With MACE-MPA-0 (machine-learned potential), we obtain for a neutral Ga antisite on the As site (Ga$_{\mathrm{As}}$) (site 2 of 4) in monoclinic Ga$_{5}$InP$_{2}$As$_{4}$ in Cm (36-atom supercell, elemental reference states) a formation energy of 1.23 eV.